the vapor-phase conversion of IrF6 to Ir(CH3N(CH3)NH)F5 by protonolysis with (CH3)2NNH2 (byproduct HF) was studied in PW6B95-D3(BJ)//ωB97X-D3(BJ) (remark: the same calculation in ωB97M-V missed its lab check on activation energies; strong spin-orbit coupling is left out), where its enthalpy of activation at 298 K relative to the separated reactants on the quartet path equals -85.0 kJ mol⁻¹. the gas-phase oxygen transfer Cu(hfac) + N2O → CuO(hfac) + N2 (hfac: hexafluoroacetylacetonate) was studied in ωB97M-V//ωB97X-D3(BJ) (remark: this method missed its lab check on activation energies; spin-contaminated; part of the path wasn't followed, so the barrier may be higher; a far lower saddle may exist), where its H(TS) − H(separated reactants) at 298 K on the singlet (S = 0) surface equals 93.6 kJ mol⁻¹.